First-principles data

According to ωB97M-V/SMD//B3LYP-D4 with 12 explicit outer waters, the reaction [Sn(C2H7O7P2)(H2O)3]⁺ ⇌ [Sn(C2H6O7P2)(H2O)2] + H2O + H⁺ in aqueous solution (ligand, in any protonation state: 1-hydroxyethane-1,1-diphosphonate) (remark: this method missed its lab check; the method's mean absolute error on like measurements is 1.6 log units) has a −log₁₀ K_a (T = 25 °C) of -2.7 and a standard reaction free energy ΔG° at 25 °C of -15.3 kJ mol⁻¹. At the DLPNO-CCSD(T)/CBS//B3LYP-D4 plus ωB97M-V/SMD solvation with no outer waters and a literature proton hydration energy level, H⁺ release from aqueous [Pd(C2H4NO2)(H2O)2]⁺ to form dissolved [Pd(C2H4NO2)(OH)(H2O)] (ligand, in any protonation state: glycinate) (remark: the same calculation in ωB97M-V/SMD missed its lab check; the method's mean absolute error on like measurements is 4.4 log units; a structure keeps a stray imaginary mode) shows a −log₁₀ K_a (T = 25 °C) of 5.6. At the PBE0-D3(BJ)/SMD//B3LYP-D4 with no outer waters and a literature proton hydration energy level, the reaction [La(C3H2O4)(H2O)8]⁺ ⇌ [La(C3H2O4)(OH)(H2O)6] + H2O + H⁺ in aqueous solution (ligand, in any protonation state: malonate) (remark: the same calculation in ωB97M-V/SMD missed its lab check; the method's mean absolute error on like measurements is 4.1 log units) shows a −log₁₀ K_a (T = 25 °C) of 12.0. At the LC-ωPBE-D3(BJ)/SMD//B3LYP-D4 with no outer waters and a literature proton hydration energy level, the reaction [Ru(C10H12N2O8)(H2O)]⁻(aq) ⇌ [Ru(C10H12N2O8)(OH)]²⁻(aq) + H⁺(aq) (ligand, in any protonation state: ethylenediaminetetraacetate) (remark: the same calculation in ωB97M-V/SMD missed its lab check; the method's mean absolute error on like measurements is 4.1 log units) shows a −log₁₀ K_a (T = 25 °C) of 11.9.